First-principles data

r²SCAN + T-matrix and Boltzmann transport run on bixbyite In2O3 [Ia-3], Ti on In's site, C2-symmetric In site, charge +1, no free-carrier scattering, 1e20 defects/cm³ (remark: this method missed its lab check on dopants that give free carriers) finished: average defect scattering rate of 0.5 THz phonons from mass contrast alone = 0.0052 ns⁻¹, average defect scattering rate of 1 THz phonons from mass contrast alone = 0.080 ns⁻¹, average defect scattering rate of 1.5 THz phonons from mass contrast alone = 0.39 ns⁻¹, average defect scattering rate of 2 THz phonons from mass contrast alone = 1.2 ns⁻¹, average defect scattering rate of 3 THz phonons from mass contrast alone = 6.4 ns⁻¹, average defect scattering rate of 4 THz phonons from mass contrast alone = 25 ns⁻¹
ωB97M-V//ωB97X-D3(BJ) run on gaseous CoCp, name: (cyclopentadienyl)cobalt finished: Co 3d character of the vertically ionized orbital = 92 %, C 2p character of the vertically ionized orbital = 6 %, RMS radius of the orbital vacated by vertical ionization = 1.0 Å
r²SCAN+rVV10 run on bare copper (111) substrate, band of the symmetric Hf-Cl stretch of Cl bonded to Hf (one mode per cell) at the reacting site after the step HfCl4 → HfCl3* + Cl*, computational cell 0.9 nm² in area (remark: the product may have lower forms) finished: avg. bond length (stretching bonds) = 2.328 Å, Cartesian force constant of the bonded pair projected onto the bond axis = 13.5 eV/Å²
LAK ΔSCF on r²SCAN geometries run on In-Ga-Zn oxide (amorphous, 3:1:2 metal atomic ratio), O atom (neighbours Zn at 1.90 Å (which has 4 O), In at 2.11 Å (4 O), In at 2.17 Å (6 O), In at 2.29 Å (5 O); 2.57 Å from the defect) at an O vacancy holding two H (charge 0; as two H on metals; the missing O was bonded to 2 In and 1 Ga; nearest metals Ga at 1.8 Å, In at 2.1 Å, In at 2.4 Å, Ga at 3.4 Å and Zn at 3.5 Å) (remark: not checked against measurements; a learned potential made the glass) finished: O 1s chemical shift in binding energy, referenced to the average of all O sites in the defect-free film = -0.23 eV
HSE06 ΔSCF on r²SCAN+rVV10 geometries run on amorphous SiO2 with 4.1 Si-CH3 groups/nm², surface O atom (bonded to Si, and to Hf of the adsorbate; 0.7 Å below the adsorbate-free surface's top heavy atom) beside reacted HfI4 (split into HfI3 (on O) and I (on Si)), adsorbed at a surface density of 0.69 × 10¹⁴ per cm² (remark: its lab check passed, but had no case like this; one small patch, and a learned potential made the glass; other products may be lower) finished: O 1s core-level binding energy (CLBE, from the surface's pre-adsorption vacuum level, aligned to one measured peak) = 536.45 eV, binding energy offset of the oxygen 1s photoemission peak from the substrate's own peak = -0.83 eV
RPBE//rev-vdW-DF2 run on surface-bound SiCl3I on (210)-oriented TiSi (silicon termination, axial lengths b < c < a) (remark: the same calculation in rev-vdW-DF2 missed its lab check) finished: chemisorption or physisorption energy (negative if bound) = 0.01 eV, E_form using HCl, SiH4, HI and H2 gases as references = -2.60 eV
HISS + transition-state theory with r²SCAN prefactors run on H interstitial in amorphous In-Zn-O (In:Zn = 1:1), simulation cell of 162 atoms, sample ID 5 (remark: a learned potential made the glass; the activation energy is too high, to judge by measurements) finished: activation energy of the defect diffusion coefficient, charge +1, 100–400 °C = 1.28 eV, Arrhenius pre-exponential of the diffusivity as log10(D_0 in cm²/s), q = +1, T = 100–400 °C = -1.0
B2GP-PLYP-D3(BJ)//ωB97X-D3(BJ) run on gas-phase dissociation SnMeF → SnF + CH3 (remark: not checked against measurements) finished: dissociation energy at 0 K = 2.37 eV
transition-state theory on rev-vdW-DF2//r²SCAN+rVV10 run on clean (100)-oriented TiN surface, reaction Ru(tmm)(CO)3 → Ru(tmm)(CO)2* + CO* (Ru(tmm)(CO)3 = tricarbonyl(trimethylenemethane)ruthenium) at a full inhibitor layer of CF3COOH (bound by CF3COOH → C2O2F3* + ½ H2; 5.6 per nm²), 10 Pa gas pressure, 1.78 nm² cell (remark: not checked against measurements; from a constrained structure, not a true saddle; with estimated vibrations) finished: log10 of the reaction probability per impingement at T = 250 °C = -63.9
rev-vdW-DF2//r²SCAN+rVV10 run on AlMe2Cl adsorbed on bare rutile GeO2(110), undissociated, 0.93 molecules/nm² (remark: not checked against measurements; depends on the slab's thickness; at best metastable, as a reacted form is lower in r2SCAN+rVV10) finished: E_ad with ½ E([AlMe2Cl]2) as the gas-phase reference = -1.43 eV
optB88-vdW//rev-vdW-DF2 run on ScBr adsorbed on (111)-oriented, Al/Sc-terminated Al3Sc after predeposition of 13.8 Al atoms per nm², slab area 1.16 × 10⁻¹⁴ cm² per cell (remark: the same calculation in rev-vdW-DF2 missed its lab check on clean surfaces) finished: formation energy E_f with respect to solid scandium and gaseous HBr and H2 = -2.04 eV, change in adsorbate binding energy from the clean surface (positive = weakened, negative = strengthened) = 0.40 eV
r2SCAN meta-GGA run on In-Ga-Zn oxide (amorphous, 1:2:1 metal atomic ratio), O atom (bonded to 2 Ga and 1 Zn; 3.87 Å from the defect) at interstitial H (charge -1; as a hydroxyl; nearest metals In at 2.6 Å, Ga at 2.6 Å, In at 2.6 Å, Ga at 2.9 Å and Ga at 3.3 Å) (remark: not checked against measurements; a learned potential made the glass; metals trap two of the electrons, and in HSE06 such forms are almost never as stable as charge +1; includes a lasting rearrangement of the glass; without the cell's charged background, about 0.2 eV higher per unit of positive charge; with the core hole its sign may differ) finished: initial-state oxygen 1s core-electron binding energy minus its mean value in the film without defects = 0.39 eV, defect-induced initial-state shift in the O 1s binding energy of the same atom = 0.03 eV
r²SCAN+rVV10 run on Si(100)-(2×1), with one Br on each dimer atom, etch step (*Si)2(*SiBr)SiBr + H(g) → Si-H-Si, with the radical bridging the two atoms whose bond has parted (H• breaking the Si-Si dimer bond), 1.18 nm² cell (remark: not checked against measurements; the product isn't quite the equation's) finished: ΔE_rxn (separated reactants → product, most favourable site found) = -1.24 eV
DD-RSH-CAM run on HfZrO4 [P21], W on Hf's site, an ordered alloy finished: distance between W and its nearest neighbor O in the -1 charge state = 2.07 Å, displacement of W from the lattice site in charge state -1 = 0.29 Å, distance between W and its nearest neighbor O in the -3 charge state = 2.04 Å, displacement of W from the lattice site in charge state -3 = 0.66 Å, distance between W and its nearest neighbor O in the -4 charge state = 2.01 Å, displacement of W from the lattice site in charge state -4 = 0.75 Å
ωB97M-V//ωB97X-D3(BJ) run on Si(OCH3)4 + BH3 → SiH(OCH3)3 + BH2OCH3 (gas-phase ligand exchange) (remark: not checked against measurements) finished: activation enthalpy at 298 K relative to the separated reactants on the singlet surface = 6.5 kJ mol⁻¹
RPBE ΔSCF on r²SCAN+rVV10 geometries run on gaseous phosphoryl chloride (POCl3), O atom (bonded to P), molecule in vacuo finished: E_B(O 1s) (E_vac = 0, calibrated to one experimental line) = 537.81 eV, XPS chemical shift of O 1s vs. O bonded to 2 H in H2O(g) = -2.09 eV
r²SCAN+rVV10 run on V(NMe2)4 adsorbed on hydroxylated α-Al2O3(0001), with 15.3 bridging OH per nm², undissociated, 0.73 molecules/nm² finished: E_def(surface) = 0.02 eV, E_def(adsorbate) = 0.10 eV, interaction energy of the deformed adsorbate and surface = -0.92 eV, non-local van der Waals contribution to the adsorption energy = -0.55 eV
PBE0-D3(BJ) run on the gas-phase reaction AuMe3(PH3) → AuMe3 + PH3 finished: r(Au-P), leaving ligand, reactant geometry = 2.320 Å, total WMBO to the leaving ligand = 0.38, inverse compliance constant of the breaking bond = 145 N/m, net Bader charge on the leaving group in the reactant = 0.31 e, electronic dissociation energy to unrelaxed fragments = 149 kJ mol⁻¹
harmonic transition-state theory on rev-vdW-DF2 run on HCOOH* → HCOO* + H* on Rh(211) (remark: this method missed its lab check on barriers) finished: log10 of the forward rate constant in s⁻¹ at 200 °C = 10.5, log10 of the forward rate constant in s⁻¹ at 300 °C = 10.9, log10 of the forward rate constant in s⁻¹ at 400 °C = 11.2, log10 of the reverse rate coefficient in s⁻¹ per surface site at 300 °C, for unit coverages of the reacting species = 3.2, log10 of the reactive sticking coefficient at 300 °C = 0.0
rev-vdW-DF2//r²SCAN+rVV10 run on hydroxylated (-111) surface of monoclinic ZrO2, with 4.5 bridging OH groups per nm², reaction O-[C6H11]* + Ru(EtCp)2 → O-Ru(EtCp)* + [C6H11]EtCp* (Ru(EtCp)2 = bis(ethylcyclopentadienyl)ruthenium) at a full inhibitor layer of 3-hexyne (bound by hexyne + H* → C6H11*; 3.0 per nm²), 1.33 nm² of surface per supercell (remark: not checked against measurements; from a constrained structure, not a true saddle) finished: TS energy relative to separated reactants = 7.44 eV, E_a from the adsorbed state = 8.08 eV
r2SCAN meta-GGA run on amorphous In-Ga oxide (In:Ga = 1:1), Ga atom (bonded to 4 O; to 5 O without the defect; 2.65 Å from the defect) at an O vacancy holding one H (charge -1; as H on metal; the missing O was bonded to 3 In and 1 Ga; nearest metals Ga at 1.7 Å, In at 1.8 Å, In at 2.5 Å, Ga at 3.6 Å and Ga at 3.7 Å) (remark: not checked against measurements; a learned potential made the glass; metals trap two of the electrons, and in HSE06 such forms are almost never as stable as charge +1; without the cell's charged background, about 0.2 eV higher per unit of positive charge; with the core hole its sign may differ) finished: initial-state gallium 1s core-electron binding energy minus its mean value in the film without defects = 0.24 eV, defect-induced initial-state shift in the Ga 1s binding energy of the same atom = 0.28 eV
PBEsol (partly with r²SCAN force constants) + T-matrix and Boltzmann transport run on GaN, point defect Sn_Ga, N_defect = 1e20 cm^-3, charge state +1, free-carrier scattering omitted (remark: the same calculation in r2SCAN missed its lab check on dopants that give free carriers; the defect's scattering is probably a little low) finished: lattice thermal conductivity perpendicular to the c axis at 300 K = 153 W/(m·K), c-axis lattice thermal conductivity κ_L at 300 K = 150 W/(m·K)
r²SCAN+rVV10 run on Pca2_1 HfO2 (011) slab in vacuum (8 cation layers), P ∥ c, 3 HCl(ads) per face, 37 Å² cell (remark: not checked against measurements; it may have no barrier to the lower form; only metastable) finished: mean bond length of Cl bound to 1 cation (at the polarization's positive face) = 2.51 Å, mean Bader charge of Cl bound to 1 cation (at the polarization's positive face) = -0.66 e, average bond length of 2-fold coordinated Cl at the positive polar surface = 2.58 Å, avg. Bader charge of Cl (CN = 2, +P surface) = -0.69 e, average bond length of 3-fold coordinated O at the positive polar surface = 2.06 Å, avg. Bader charge of O (CN = 3, +P surface) = -1.28 e
DD-r²SCAN run on monoclinic InGaZnO4 [P2/m], point defect P_O, ordered cation arrangement, at the O site with 3 In and 1 Zn nearest neighbours, mean distance 2.12 Å, net magnetization 0 μB in charge state +7 and 1 μB in charge state +6, metastable structure in charge state +6 (remark: it has rearranged away from the named sites; one charge is never the lowest (negative U); an unsure charge correction) finished: ΔQ in the one-dimensional configuration coordinate diagram (+7/+6) = 5.34 amu^½ Å, largest atom displacement on changing charge state, +7/+6 = 0.42 Å